Simulation summary

We ran scalar-relativistic CCSD(T) on an isolated system of one neutral iron atom and one neutral tungsten atom (b = 0 trajectory on the lowest electronic state found, as a function of relative translational energy) (remark: not checked against measurements; lacks spin-orbit coupling, which matters here) and found that its internuclear separation at closest approach for E = 30 eV is 1.249 Å.

We ran scalar-relativistic PBE0 on an isolated system of one neutral tantalum atom and one neutral mercury atom (b = 0 trajectory on the lowest electronic state found, as a function of relative translational energy) (remark: not checked against measurements; lacks spin-orbit coupling, which matters here) and found that its internuclear separation at closest approach for E = 1 eV is 2.306 Å, its internuclear separation at closest approach for E = 3 eV is 2.096 Å, its internuclear separation at closest approach for E = 10 eV is 1.823 Å, its internuclear separation at closest approach for E = 30 eV is 1.552 Å and its internuclear separation at closest approach for E = 100 eV is 1.260 Å.